Compound, Symmetry, System, Functional, Result
beta-gallium(III) oxide, "C2/m, monoclinic", "Be_Ga–Li_i pair, charge +1, spin 1/2, on the Ga site with 4 O at a mean 1.84 Å, about Cs symmetry, nucleus: Li with 4 O at 1.78 to 1.97 Å, 1 Be at 2.34 Å and 1 Ga at 2.36 Å, part of the defect, 1.97 Å from the atom with the most spin", DD-PBE0 on HSE06 geometries, isotropic ⁷Li hyperfine coupling a -2.32 MHz; axial ⁷Li hyperfine coupling b (A∥ = a + 2b) 2.88 MHz; quadrupole coupling eQVzz/h of ⁷Li -0.17 MHz; net spin on the atom (in its Voronoi cell) -0.003 electrons
aluminum nitride, -, "Li_Al–O_N pair, charge 0, spin 1/2, about Cs symmetry, nucleus: Li with 3 N at 1.92 to 2.35 Å and 1 O at 2.03 Å, part of the defect, 2.35 Å from the atom with the most spin", r²SCAN on HSE06 geometries, isotropic ⁷Li hyperfine coupling a -9.00 MHz; axial ⁷Li hyperfine coupling b (A∥ = a + 2b) 2.34 MHz; net spin on the atom (in its Voronoi cell) 0.021 electrons